Formula; System; Method; Remark; Result
amorphous SiO2 with 4.1 OH per nm²; "reaction [C4H7O2]* + MoO2Cl2 → Cl* + [C4H7O2]MoO2Cl at a full inhibitor layer of butanoic acid (bound by nPrCOOH + OH* → C4H7O2* + H2O; 3.4 per nm²), less one molecule per cell,, 1.45 nm² cell"; optB88-vdW//r2SCAN+rVV10; "not checked against measurements; from a constrained structure, not a true saddle; one patch of a glass that a learned potential made; the slab has a lower form"; "transition-state energy relative to the separated reactants 0.65 eV; Ea from the adsorbed state 1.49 eV"
Si(100)-(2×1) with two H per dimer, one on each dimer atom; reaction Si-H* + HfCpCl3 → Si-HfCl3* + CpH (HfCpCl3 = trichloro(cyclopentadienyl)hafnium), slab cell with a surface area of 1.18 nm²; optB88-vdW//r2SCAN+rVV10; "r2SCAN+rVV10 missed its lab check on barriers; the saddle may be that of another motion"; "Ea from the adsorbed state 1.93 eV; transition-state energy relative to the separated reactants 1.30 eV"
GaN (101̄0) surface, otherwise clean; "reaction Al(CH3)3(g) + NH2* → NH(Al(CH3)2)* + CH4(g) (exchange with a surface group; the two bonds swap partners) at a surface Ga atom, H adsorbed on a neighbouring N atom, 1.32 nm² slab cell"; transition-state theory on HSE06-D3(BJ)//r2SCAN+rVV10; not checked against measurements; "log10 of the number of barrier crossings per second per free site from the gas at 1 Torr, 700 °C 2.8; log10 of the number of barrier crossings per second per free site from the gas at 1 Torr, 900 °C 2.3; log10 of the number of barrier crossings per second per free site from the gas at 1 Torr, 1100 °C 2.0; log10 k_ads→TS (k in s⁻¹) at 700 °C 5.3; log10 k_ads→TS (k in s⁻¹) at 900 °C 6.8; log10 k_ads→TS (k in s⁻¹) at 1100 °C 7.9"
cyclo[C(CH₂CH₃)(SiI)CHCHCHCH]* decomposition to adsorbed ethylcyclopentadienyl and SiI* over Si-terminated CoSi₂(111); -; RPBE//rev-vdW-DF2; -; Ea from the adsorbed reactant 0.54 eV
In monomer on monolayer MoS₂; -; transition-state theory on rev-vdW-DF2 with r2SCAN+rVV10's prefactor; "the same calculation in r2SCAN+rVV10 missed its lab check on barriers; the program warned about an electronic state; only a scale, as the barrier is under 3 kT"; "k_hop per path along the easiest direction (T = 25 °C) 1.4e+11 s⁻¹; k_hop per path along the easiest direction (T = 100 °C) 2.4e+11 s⁻¹; k_hop per path along the easiest direction (T = 250 °C) 4.4e+11 s⁻¹; k_hop per path along the easiest direction (T = 400 °C) 6.1e+11 s⁻¹"
the aqueous cleavage of the Si-O bond of Si(OH)3-OAl(OH)2(H2O) (a cluster model of a silicate of Al) by H3PO4; 3 further explicit waters, etchant at 1 mol/L, associative path; PBE0-D3(BJ)/SMD//B3LYP-D4; "this method missed its lab check; includes the metal's uptake of water; the metal may hold too few waters; forms with a further bridge, which can be much lower, were left out"; "free energy of the pre-reaction complex with respect to the isolated reactants at 25 °C -24.7 kJ mol⁻¹; ΔG‡(TS1) relative to separated reactants (Si–O formation + 2 H transfers, 25 °C) 33.7 kJ mol⁻¹; G(first intermediate, adduct) − G(separated reactants) at 25 °C 19.2 kJ mol⁻¹; Gibbs free energy of the second transition state (H transfer) relative to the separated reactants at 25 °C 31.8 kJ mol⁻¹; Gibbs free energy of the second intermediate (adduct) relative to the separated reactants at 25 °C 26.0 kJ mol⁻¹; G_rel of TS3 (breaking Si···O bond, 2 H transfers, zero at separated reactants, 25 °C) 36.1 kJ mol⁻¹"
regular silicon-silicon bond near the interface of Si₄O₅N₂ on Si(001); 0.1 Å into the amorphous Si4O5N2 from interface 2, total charge 0, reaction: Si-Si + H2 → Si-H + H-Si; DFT-HSE06; "one path at one site in one model; not checked against measurements"; ΔE = E_final − E_initial 1.06 eV
amorphous In-Ga-Zn oxide (In:Ga:Zn = 3:1:2); "O atom (bonded to 2 In and 2 Zn; 3.89 Å from the defect) at an O vacancy holding one H (charge +1; as H on metal; the missing O was bonded to 1 In and 3 Zn; nearest metals Zn at 2.0 Å, In at 2.1 Å, Zn at 2.4 Å, Zn at 2.5 Å and Zn at 3.4 Å)"; DFT-r2SCAN; "such values missed their lab check; a learned potential made the glass"; "NQCC C_Q for ¹⁷O 3.06 MHz; asymmetry parameter η of the electric field gradient tensor 0.82"
NH2 adsorbed on aminated monoclinic HfO2(001), with 3.8 bridging NH2 and 3.8 bridging OH per nm²; intact molecule, surface coverage 0.95 nm^-2; rev-vdW-DF2//r2SCAN+rVV10; "not checked against measurements; the surface is metastable, as it has a lower form"; adsorption energy E_ads (negative = exothermic) -1.14 eV
magnesium monoxide (MgO); Co_Mg defect, defects of charge +1, ignoring scattering from mobile carriers; PBEsol (partly with r2SCAN force constants) + T-matrix and Boltzmann transport; "the same calculation in r2SCAN missed its lab check on dopants that give free carriers; the defect's scattering is probably a little low"; defect density threshold for 10% suppression of κph at T = 300 K 6.3e+19 cm^-3
platinum (Pt); Mo_Pt defect; DFT-PBEsol; this method missed its lab check; "hydrostatic strain-induced shift in formation energy at ΔV/V = -1.5% -8 meV; hydrostatic strain-induced shift in formation energy at ΔV/V = +1.5% 8 meV; formation energy shift under -2% in-plane biaxial strain on (111) 50 meV; formation energy shift under +2% in-plane biaxial strain on (111) 68 meV; formation energy relative to the unstrained crystal at -1% strain under [100] uniaxial stress 1 meV; formation energy relative to the unstrained crystal at +1% strain under [100] uniaxial stress 2 meV"
(101̄0) surface of AlN with one NH₂ group bonded to each outermost aluminum and one hydrogen atom to each outermost nitrogen; band of the antisymmetric C-H stretch of CH3 bonded to Si (6 modes per cell) at the reacting site after the step N-H* + SiMe3(NMe2) → N-SiMe3* + HNMe2, A_cell = 0.9 nm²; rev-vdW-DF2; the product may have lower forms; avg. bond length (stretching bonds) 1.103 Å